Calculated properties

rev-vdW-DF2 run on dimerized Si(100) slab (2×1 reconstruction, one terminal H per dimer atom), band of the rock of CH3 bonded to C (the 2nd highest in wavenumber of 5 such; 4 modes per cell) at the reacting site after the step Si-H* + Mo(NtBu)2(NMe2)2 → Si-Mo(NtBu)2(NMe2)* + HNMe2, 1.2 nm² per periodic cell (remark: not checked against measurements; the product may have lower forms) finished: infrared intensity (per cell, field normal to the surface) = 0.1 km/mol
r²SCAN run on MoC (space group #187), vacancy-assisted Cd migration, C-substitutional, in a pair with V_C, rich limits at Δμi = 0 or zero vacancy formation energy, whichever is reached first, without other compounds (remark: this method missed its lab check; an upper bound; diffusion in real samples may be far faster) finished: activation energy of diffusion with equilibrium vacancies (Mo-rich) = 3.63 eV, activation energy of diffusion with equilibrium vacancies (C-rich) = 4.06 eV